DFT-PBEsol run on luzonite-type In0.25Ga0.75P in P-43m (remark: doubtful) finished: total (electronic + ionic) dielectric constant = 13.3